Calculations on an O atom (bonded to 2 Ga and 1 Zn; 2.93 Å from the defect) (the higher in coupling of 2 such) at an O vacancy with one H 2.4 Å away (charge -1; as H on metal; the missing O was bonded to 3 Ga; the metals nearest to the vacant site are Ga at 1.5 Å, Ga at 1.7 Å, Ga at 2.1 Å, Ga at 3.1 Å and Zn at 3.4 Å) in non-crystalline Ga-Zn oxide of metal composition Ga:Zn = 5:1 with r²SCAN (remark: such values missed their lab check; a learned potential made the glass; metals trap two of the electrons) yield a quadrupole coupling C_Q of ¹⁷O of 6.10 MHz and a field-gradient asymmetry η of 0.45. With r²SCAN, we obtain for an O atom (neighbours Ga at 1.77 Å (which has 3 O), Ga at 1.83 Å (4 O), Zn at 2.08 Å (5 O); 3.12 Å from the defect) at an O vacancy (charge +2; the missing O was bonded to 1 In, 1 Ga and 1 Zn; nearest metals In at 2.1 Å, Ga at 2.4 Å, Zn at 2.7 Å, Ga at 3.6 Å and Ga at 3.7 Å) in non-crystalline InGaZnO4 formed by cooling at 3 kelvin per picosecond (remark: such values missed their lab check; a learned potential made the glass; includes a lasting rearrangement of the glass) a quadrupole coupling C_Q of ¹⁷O of 5.97 MHz and a field-gradient asymmetry η of 0.62. Calculations on an O atom (bonded to 1 In and 4 Zn; 2.98 Å from the defect) at an O vacancy with one H 2.6 Å away (charge -1; as H on metal; the missing O was bonded to 3 In and 1 Zn; the metals nearest to the vacant site are In at 1.8 Å, Zn at 2.3 Å, In at 2.3 Å, In at 2.6 Å and Zn at 2.8 Å) in amorphous In-Ga-Zn oxide (In:Ga:Zn = 2:1:3) with LAK on r2SCAN geometries (remark: such values missed their lab check; a learned potential made the glass; it may ionize in a larger cell; metals trap two of the electrons, and in HSE06 such forms are almost never as stable as charge +1) yield a quadrupole coupling C_Q of ¹⁷O of -1.23 MHz. Calculations on an O atom (bonded to 2 In and 1 Ga; 3.93 Å from the defect) at an O vacancy (charge +2; the missing O was bonded to 1 In and 2 Ga; nearest metals Ga at 1.8 Å, Ga at 2.3 Å, In at 2.5 Å, In at 3.1 Å and In at 3.4 Å) in amorphous In-Ga oxide (In:Ga = 1:1) with HSE06 on r2SCAN geometries (remark: such values missed their lab check; a learned potential made the glass) yield a quadrupole coupling C_Q of ¹⁷O of 5.78 MHz.